Simulation summary

According to a collision-limit estimate on ωB97M(2)//PBE0-D3(BJ), the gas-phase reaction HfEt(OMe)3 → Hf(OMe)3 + Et (remark: not checked against measurements) has a log10(k∞,max/s⁻¹) at 200 °C of -13.1, a log10(k∞,max/s⁻¹) at 300 °C of -7.3 and a log10(k∞,max/s⁻¹) at 400 °C of -3.2.

According to HSE06 ΔSCF on r2SCAN+rVV10 geometries, an F atom (bonded to H, and to Al of the surface) of intact adsorbed HF on AlN(0001), with three F for every four top Al atoms (coverage 1.00 per nm²) (remark: its lab check passed, but had no case like this; the slab has an unscreened polarization field; partly dissociated, with a bond stretched by over 18%; the slab's own field lowers the top's lines by roughly 0.55 eV against the substrate's; a bond of the surface opens) has an EB(F 1s) (adsorbate-free surface E_vac = 0, calibrated to one experimental line) of 692.94 eV.

At the r2SCAN level, an O atom (of a hydroxyl; neighbours Ga at 1.94 Å (which has 5 O), In at 2.32 Å (6 O), In at 2.59 Å (5 O); H at 0.970 Å; 0.97 Å from the defect) at interstitial H (charge -1; as a hydroxyl; nearest metals Ga at 2.3 Å, Ga at 2.6 Å, In at 2.6 Å, In at 2.9 Å and Ga at 3.1 Å) in amorphous oxide of In and Ga in the atomic ratio 1:1 (remark: such values missed their lab check; a learned potential made the glass; metals trap two of the electrons, and in HSE06 such forms are almost never as stable as charge +1; includes a lasting rearrangement of the glass) shows a ¹⁷O C_Q of -6.15 MHz and a quadrupolar asymmetry parameter ηQ of 0.23.

According to r2SCAN+rVV10, a single Co adatom on Cu(110) with both in-plane lattice constants reduced by 1.5% has an energy change for site exchange with a surface atom of -0.030 eV.

According to r2SCAN, C replacing P adjacent to O replacing P in InP (charge 0) has a q_Bader(In) for one atom 1.7 Å from the defect center of 0.88 e, a q_Bader(In) averaged over 2 atoms 3.0 Å from the defect center of 0.99 e, a q_Bader(In) averaged over 2 atoms 3.1 Å from the defect center of 0.90 e, a q_Bader(P) averaged over 2 atoms 3.4 Å from the defect center of -0.83 e, a q_Bader(In) for one atom 4.1 Å from the defect center of 1.01 e and a q_Bader(In) for one atom 4.3 Å from the defect center of 0.88 e.

At the r2SCAN+rVV10 level, a shorted capacitor of polar (Pca21) Hf0.5Zr0.5O2 (111) between Pt(111) electrodes (6 cation planes thick, ordered alloy, fcc Pt strained to fit the film, abrupt single-domain model, polarization counted from cubic fluorite, with 1/2 N added for each outermost cation at its top interface, polarized toward the top interface, planes counted from the interface that the polarization points away from) (remark: not checked against measurements; an electrode reconstructed) shows a plane-resolved DOS at E = EF in cation plane no. 1 of 0.030 per eV per cation, a plane-resolved DOS at E = EF in cation plane no. 2 of 0.0021 per eV per cation, a plane-resolved DOS at E = EF in cation plane no. 3 of 0.00011 per eV per cation, a plane-resolved DOS at E = EF in cation plane no. 4 of 8.3e-05 per eV per cation, a plane-resolved DOS at E = EF in cation plane no. 5 of 0.0015 per eV per cation and a plane-resolved DOS at E = EF in cation plane no. 6 of 0.024 per eV per cation.

According to RPBE//r2SCAN+rVV10, the etch step (*N)2SiF2 + CHF3(g) → (*N)SiF3 + *N(CHF2) (CHF3 breaking the Si-N back bond; once the site has reacted with 1 HF; the site also has a dative bond to *NH2) on β-Si3N4(0001) with 6.0 F and 6.0 NH per nm² (1.50 nm² cell) (remark: not checked against measurements; other bonds change too) has a reaction energy ΔE at the best site identified (product minus isolated reactants) of 1.43 eV.

According to r2SCAN, an O atom (bonded to 3 In; 3.10 Å from the defect) at an O vacancy holding one H (charge +1; as H on metal; the missing O was bonded to 1 In and 2 Ga; nearest metals Ga at 1.9 Å, Ga at 2.5 Å, In at 2.6 Å, In at 2.9 Å and Ga at 3.6 Å) in amorphous oxide of In and Ga in the atomic ratio 2:1 (remark: such values missed their lab check; a learned potential made the glass) has a ¹⁷O C_Q of 5.60 MHz and a quadrupolar asymmetry parameter ηQ of 0.75.

According to transition-state theory with Eckart tunneling on r2SCAN-D4//ωB97X-D3(BJ), the gas-phase reaction MoO2(acac)2 + SiH(NH2)3 → MoH(O)(OSi(NH2)3)(acac)2 (second reactant: a molecular model of a hydride on nitride; surface modeled: silicon nitride; acac: acetylacetonate) (remark: not checked against measurements) has a log10(k∞/cm³ molecule⁻¹ s⁻¹) at 100 °C of -25.9, a log10(k∞/cm³ molecule⁻¹ s⁻¹) at 200 °C of -24.0, a log10(k∞/cm³ molecule⁻¹ s⁻¹) at 300 °C of -22.7 and a log10(k∞/cm³ molecule⁻¹ s⁻¹) at 400 °C of -21.8.

At the PW6B95-D3(BJ)//ωB97X-D3(BJ) level, the gas-phase protolysis Ni(CH2CHCH2)Cp + H2O2 → Ni(OOH)Cp + CH3CHCH2 (remark: the same calculation in ωB97M-V missed its lab check on activation energies; part of the path wasn't followed, so the barrier may be higher) shows a ΔH‡ (298 K, singlet path, vs. separated reactants) of 62.3 kJ mol⁻¹.

At the LAK ΔSCF on r2SCAN geometries level, an In atom (with a share of the trapped electrons; neighbours O at 2.13, 2.19 and 2.25 Å; nearest metal In at 2.90 Å; 4.35 Å from the defect) at interstitial H (charge -1; as a hydroxyl; nearest metals In at 2.6 Å, Zn at 2.6 Å, In at 2.7 Å, Ga at 2.8 Å and Ga at 3.0 Å) in amorphous In-Ga-Zn oxide (In:Ga:Zn = 3:2:1) (remark: not checked against measurements; a learned potential made the glass; it may ionize in a larger cell; metals trap two of the electrons, and in HSE06 such forms are almost never as stable as charge +1; without the cell's charged background, about 0.2 eV higher per unit of positive charge) shows an In 3d XPS binding energy shift vs. the mean over In atoms in the defect-free film of -0.47 eV.

At the harmonic transition-state theory on rev-vdW-DF2 level, the reaction Hf(N(CH3)2)CpN* + H* → HfCpN* + HN(CH3)2* on Hf/N-terminated HfN(100) (remark: this method missed its lab check on barriers; the saddle is only one stage's, and another may be higher; DFT didn't follow the whole path) shows a log10 of the forward rate constant in s⁻¹ at 200 °C, per site at unit coverages of -10.2, a log10 of the forward rate constant in s⁻¹ at 300 °C, per site at unit coverages of -5.9, a log10 of the forward rate constant in s⁻¹ at 400 °C, per site at unit coverages of -2.9 and a log10 of the reverse reaction rate per site in s⁻¹ at unit coverages and 300 °C of 7.0.

According to r2SCAN+rVV10 on r2SCAN geometries, an extra Ga atom in amorphous LaAlO3 (charge 0, mean over cells' lowest sites) (remark: not checked against measurements; a learned potential made the glass; charge or spin leaves the guest in some cells) has a solution energy relative to bulk Ga of 1.93 eV and a solution energy relative to an isolated Ga atom of -1.10 eV.

According to optB86b-vdW on r2SCAN geometries, Ca replacing Al in Mo3Al (space group Pm-3n) (rich limits set by the pure elements or spontaneous vacancies, ignoring other compounds) (remark: not checked against measurements) has a heat of solution of bulk calcium at the Mo-rich limit of 3.47 eV and a heat of solution of bulk calcium at the Al-rich limit of 4.38 eV.

At the r2SCAN with HSE06 band edges level, the Au interstitial in ordered Mg0.125Zn0.875Se (space group F-43m) (an ordered alloy, with the pure elements as reservoirs) (remark: a lower state may be missing; not checked against measurements) shows a formation energy with the Fermi level at midgap of 1.90 eV and an equilibrium charge state for a mid-gap Fermi level of 1 e.

At the rev-vdW-DF2 level, surface decomposition of PH3* to PH2* + H* on the Al termination of NiAl(100) (remark: not checked against measurements) shows a ΔE_rxn (species adsorbed separately) of -1.22 eV.

According to HSE06 on r2SCAN+rVV10 geometries, the 180° ferroelectric domain wall parallel to (010) in the polar orthorhombic (Pca2_1) phase of Hf0.750Zr0.250O2 (with the tetragonal pattern reversed and the polar layers in register, which is locally Pbca, one random arrangement of 168 sites) (remark: not checked against measurements) has a domain wall formation energy (DWE) of -17 mJ/m².

At the rev-vdW-DF2//r2SCAN+rVV10 level, the removal of one surface atom as HfCl4(g) on initially bare a-HfO2 with 10.0 HCl adsorbed per nm² (1.20 nm² cell) (remark: not checked against measurements; a rebuilt layer, which a real surface needn't reach; an upper bound; one patch of a glass that a learned potential made) shows a lowest-energy removal cost among the sites examined, any ligands taken off the surface of 1.81 eV.

At the RPBE//rev-vdW-DF2 level, CH3OH* → CH2OH* + H* on Mo(110) precovered with 7.1 CO/nm² (1.12 nm² cell) (remark: any barrier to entering the layer is left out) shows a transition-state level on the energy profile, with the gas-phase reactant as zero of 0.69 eV.

At the r2SCAN level, an O atom (bonded to 2 In and 1 Ga; to 3 In and 1 Ga without the defect; 2.25 Å from the defect) at an O vacancy (charge +2; the missing O was bonded to 3 In and 1 Zn; nearest metals Zn at 2.1 Å, In at 2.2 Å, In at 2.4 Å, In at 2.6 Å and In at 3.5 Å) in amorphous mixed oxide of indium, gallium and zinc in the atomic proportions 2:1:3 (remark: such values missed their lab check; a learned potential made the glass; includes a lasting rearrangement of the glass) shows a ¹⁷O C_Q of 6.00 MHz and a quadrupolar asymmetry parameter ηQ of 0.44.

At the HSE06 level, an interfacial N dangling bond backed by two Si and one Ga, with H added, in Si3N4 on the polar faces of GaN (1.4 Å into the amorphous Si3N4 from interface 1, the Ga face, (0001), of GaN against Si3N4) (remark: one site in one model; shallow levels aren't counted; a lower structure may be missing; a form with H as a separate proton is probably lower) shows a stable charge state for EF from EV to EC in GaN of 0.00 e.

At the r2SCAN level, an isolated [110] wire in vacuum, 0.62 nm in diameter, of Al2Sc (space group Fd-3m) (9 atoms per repeat, as Al6Sc3, 300 K, current along the wire) (remark: not checked against measurements; magnetic here, unlike the bulk, perhaps spuriously; functionals differ widely on its moments) shows a ballistic conductance at E − EF = -0.2 eV of 1.56 G₀, a ballistic conductance at E − EF = -0.1 eV of 1.33 G₀, a ballistic conductance at E − EF = +0.1 eV of 0.874 G₀ and a ballistic conductance at E − EF = +0.2 eV of 1.38 G₀.

According to r2SCAN, an O atom (bonded to 2 In and 2 Zn; 2.92 Å from the defect) at an O vacancy holding two H (charge +2; as one H on metal and a hydroxyl; the missing O was bonded to 3 In and 1 Zn; nearest metals In at 2.2 Å, In at 2.4 Å, Zn at 2.5 Å, In at 3.1 Å and In at 3.2 Å) in amorphous mixed oxide of indium, gallium and zinc in the atomic proportions 1:3:6 (remark: such values missed their lab check; a learned potential made the glass) has a ¹⁷O C_Q of -2.64 MHz and a quadrupolar asymmetry parameter ηQ of 0.26.

At the r2SCAN with semicore states level, a Zn atom (bonded to 4 O at 1.96 to 2.03 Å) in amorphous oxide of In and Zn in the atomic ratio 1:3 (defect-free, quenched sample 7) (remark: such values missed their lab check; a learned potential made the glass) shows a C_Q(⁶⁷Zn) of -17.9 MHz.